Computed values

We ran PET-OMat-S+D3(BJ) (machine-learned potential) on I$_{i}^{0}$ in Cu$_2$BeI$_4$ (I$\bar{4}$2m, no. 121) (35-atom cell, from the pure elements) and found that its E$_{form}$ is 1.63 eV.